DFT (LDA) run on ZnTe (F-43m), at 0.5 GPa finished: average electron effective mass = 0.09 m_0 [experimental value: ZnTe (F-43m) at ambient pressure: electron mass 0.124 m_e]
rev-vdW-DF2 run on Cs2Sb2Al2O7 (P-3m1, #164) finished: average electron effective mass = 0.76 m_0
DFT-PBEsol run on B1 CaSe finished: average electron effective mass = 0.37 m_0
PBE+D3(BJ) run on AlB2N3 (I-4m2, #119), biaxially strained by +1.6% in the (001) plane, cell otherwise fixed finished: average electron effective mass = 0.39 m_0
GLLB-SC run on ScAgSe2 (P-3m1, #164), +0.75% biaxial strain parallel to (0001) finished: average electron effective mass = 0.72 m_0
DFT-PBEsol run on zincblende ZnS finished: average electron effective mass = 0.17 m_0 [experimental value: electron mass 0.34 m_e (cubic)]
DFT-r2SCAN run on B2AsSb (R3m), +3% uniaxial strain along [0001], other dimensions held finished: average electron effective mass = 0.30 m_0
DFT-PBEsol run on NaTaN2 (R-3m, #166) finished: average electron effective mass = 0.60 m_0
DFT-PBEsol run on Pb2SSe (P3m1) finished: average electron effective mass = 0.28 m_0
DFT-PBEsol run on ScInN2 (P4/mmm, #123) finished: average electron effective mass = 0.12 m_0
DFT-PBEsol run on Ba4Cl5F3 (P-43m, #215) finished: average electron effective mass = 0.46 m_0
LDA (VWN) run on B3 AlP, +1.5% biaxial strain parallel to (001) (remark: doubtful: the result may have an error that comes from the set-up or the analysis) finished: average electron effective mass = 0.35 m_0